At the the study of doping limits (r2SCAN, against HSE06's band edges) level, CdInAsS (space group #31) shows an n-type doping limit below the conduction band minimum of -0.767 eV.
At the the study of doping limits (r2SCAN+rVV10, against HSE06's band edges) level, chalcopyrite copper gallium telluride shows an n-type doping limit below the conduction band minimum of 0.76 eV, a lowest Fermi level attainable by p-type doping, referenced to the VBM of -0.41 eV and a max(n-type doping limit below CBM, p-type doping limit above VBM) of 0.76 eV.
At the the study of doping limits (r2SCAN, against HSE06's band edges) level, rosiaite-type strontium metaantimonate shows an n-type doping limit below the conduction band minimum of -0.84 eV and a lowest Fermi level attainable by p-type doping, referenced to the VBM of 1.14 eV.
According to the study of doping limits (r2SCAN, against HSE06's band edges), ZnAlAsS (space group #160) has an n-type doping limit below the conduction band minimum of 0.57 eV, a lowest Fermi level attainable by p-type doping, referenced to the VBM of 0.31 eV and a lower of the n-type and p-type doping limits of 0.31 eV.
At the the study of doping limits (r2SCAN, against HSE06's band edges) level, SrSn(PO$_{4}$)$_{2}$ (space group #15) shows an n-type doping limit below the conduction band minimum of 0.93 eV.
According to the study of doping limits (r2SCAN, against HSE06's band edges), CdGa$_{4}$Sb$_{4}$S (space group #160) has an n-type doping limit below the conduction band minimum of -0.12 eV, a lowest Fermi level attainable by p-type doping, referenced to the VBM of -0.62 eV and a max(n-type doping limit below CBM, p-type doping limit above VBM) of -0.12 eV.
At the the study of doping limits (r2SCAN+rVV10, against HSE06's band edges) level, ZrSn2S4 (space group Pbam) shows an n-type doping limit below the conduction band minimum of 0.345 eV and a lowest Fermi level attainable by p-type doping, referenced to the VBM of 0.10 eV.
According to the study of doping limits (r2SCAN+rVV10, against HSE06's band edges), CaBe$_{2}$N$_{2}$ (space group #140) has an n-type doping limit below the conduction band minimum of -0.36 eV.
At the the study of doping limits (r2SCAN+rVV10, against HSE06's band edges) level, barium polonide (BaPo) (space group #225) shows an n-type doping limit below the conduction band minimum of -1.34 eV and a lowest Fermi level attainable by p-type doping, referenced to the VBM of -0.43 eV.
According to the study of doping limits (r2SCAN, against HSE06's band edges), CaCu$_{2}$O$_{4}$ (space group #88) has an n-type doping limit below the conduction band minimum of -1.551 eV and a lowest Fermi level attainable by p-type doping, referenced to the VBM of 0.57 eV.
At the the study of doping limits (r2SCAN, against HSE06's band edges) level, alpha-Ga$_{4}$GeO$_{8}$ (space group #12) shows an n-type doping limit below the conduction band minimum of 0.38 eV and a lowest Fermi level attainable by p-type doping, referenced to the VBM of 2.16 eV.
At the the study of doping limits (r2SCAN, against HSE06's band edges) level, orthorhombic zirconium(IV) nitride shows an n-type doping limit below the conduction band minimum of -0.25 eV, a lowest Fermi level attainable by p-type doping, referenced to the VBM of 0.76 eV and a lower of the n-type and p-type doping limits of -0.25 eV.
At the the study of doping limits (r2SCAN, against HSE06's band edges) level, SrWN$_{3}$ (space group #14) shows an n-type doping limit below the conduction band minimum of 0.09 eV, a lowest Fermi level attainable by p-type doping, referenced to the VBM of 0.56 eV and a max(n-type doping limit below CBM, p-type doping limit above VBM) of 0.56 eV.
According to the study of doping limits (r2SCAN, against HSE06's band edges), lithium indium oxide (LiInO$_{2}$) (space group #141) has an n-type doping limit below the conduction band minimum of -0.04 eV and a lowest Fermi level attainable by p-type doping, referenced to the VBM of 1.29 eV.
At the the study of doping limits (r2SCAN+rVV10, against HSE06's band edges) level, Li$_{2}$SnSe$_{3}$ (space group #9) shows an n-type doping limit below the conduction band minimum of -0.02 eV, a lowest Fermi level attainable by p-type doping, referenced to the VBM of 0.48 eV and a max(n-type doping limit below CBM, p-type doping limit above VBM) of 0.48 eV.
At the the study of doping limits (r2SCAN, against HSE06's band edges) level, SrZr$_{2}$O$_{5}$ (space group #62) shows an n-type doping limit below the conduction band minimum of 0.87 eV and a lowest Fermi level attainable by p-type doping, referenced to the VBM of 1.48 eV.